Formula  Symmetry  Functional  Result
niobium tungsten gallium carbide (Nb4W2Ga3C3)  C2/c, no. 15  r²SCAN  mean net atomic charge of Nb from Bader analysis 1.31 e; mean net atomic charge of W from Bader analysis 0.84 e; mean net atomic charge of Ga from Bader analysis -0.52 e; mean net atomic charge of C from Bader analysis -1.78 e
Pt-Ag compound PtAg4  R-3m, no. 166  r²SCAN  mean net atomic charge of Pt from Bader analysis -0.25 e; mean net atomic charge of Ag from Bader analysis 0.06 e
MnBi2GeS6  R3, no. 146  r²SCAN  mean net atomic charge of Bi from Bader analysis 1.42 e; mean net atomic charge of Mn from Bader analysis 1.29 e; mean net atomic charge of Ge from Bader analysis 1.36 e; mean net atomic charge of S from Bader analysis -0.91 e
Ag-Ga-Al compound Ag2GaAl3  P6_3/mmc, no. 194  r²SCAN  mean net atomic charge of Ag from Bader analysis -0.82 e; mean net atomic charge of Ga from Bader analysis -0.80 e; mean net atomic charge of Al from Bader analysis 0.81 e
HgKOCl  Pmma, no. 51  r2SCAN+rVV10  mean net atomic charge of K from Bader analysis 0.86 e; mean net atomic charge of Hg from Bader analysis 0.92 e; mean net atomic charge of O from Bader analysis -0.99 e; mean net atomic charge of Cl from Bader analysis -0.78 e
Co-In-Ga compound Co2InGa  P4/mmm, no. 123  r²SCAN  mean net atomic charge of Co from Bader analysis -0.28 e; mean net atomic charge of In from Bader analysis 0.32 e; mean net atomic charge of Ga from Bader analysis 0.25 e
In2AlSb3  I-4m2  r2SCAN+rVV10  mean net atomic charge of In from Bader analysis 0.53 e; mean net atomic charge of Al from Bader analysis 1.77 e; mean net atomic charge of Sb from Bader analysis -0.94 e
La-Ru-Zn compound La2RuZn2  C2/m, no. 12  r²SCAN  mean net atomic charge of La from Bader analysis 1.23 e; mean net atomic charge of Ru from Bader analysis -1.29 e; mean net atomic charge of Zn from Bader analysis -0.59 e
Zr-Rh-Sn compound Zr3Rh4Sn  Pm, no. 6  r²SCAN  mean net atomic charge of Zr from Bader analysis 1.62 e; mean net atomic charge of Rh from Bader analysis -1.29 e; mean net atomic charge of Sn from Bader analysis 0.30 e
Th-Pt-Ga compound ThPtGa  P-62m, no. 189  r²SCAN  mean net atomic charge of Th from Bader analysis 1.80 e; mean net atomic charge of Pt from Bader analysis -1.78 e; mean net atomic charge of Ga from Bader analysis -0.02 e
La-Co-Ni compound LaCo2Ni3  Pmma, no. 51  r²SCAN  mean net atomic charge of La from Bader analysis 1.41 e; mean net atomic charge of Co from Bader analysis -0.13 e; mean net atomic charge of Ni from Bader analysis -0.38 e
La-Ir-Sn compound LaIrSn2  Cmcm, no. 63  r²SCAN  mean net atomic charge of La from Bader analysis 1.57 e; mean net atomic charge of Ir from Bader analysis -1.55 e; mean net atomic charge of Sn from Bader analysis -0.01 e